Formula	Space group	Method	Result
Cs2MoSe4	Pnma	r2SCAN+rVV10	rms displacement along one axis at 298 K (Cs) 0.167 Å; rms displacement along one axis at 298 K (Mo) 0.130 Å; rms displacement along one axis at 298 K (Se) 0.169 Å
ordered Mg0.75Cd0.25O	Pmmm	DFT (r2SCAN)	rms displacement along one axis at 298 K (Mg) 0.072 Å; rms displacement along one axis at 298 K (Cd) 0.063 Å; rms displacement along one axis at 298 K (O) 0.073 Å
Y3Pd2Si3	Cmcm	DFT (r2SCAN)	rms displacement along one axis at 298 K (Y) 0.076 Å; rms displacement along one axis at 298 K (Pd) 0.089 Å; rms displacement along one axis at 298 K (Si) 0.081 Å
Zn2MnAl3S8	R-3m	DFT (r2SCAN)	rms displacement along one axis at 298 K (Zn) 0.093 Å; rms displacement along one axis at 298 K (Mn) 0.084 Å; rms displacement along one axis at 298 K (Al) 0.089 Å; rms displacement along one axis at 298 K (S) 0.084 Å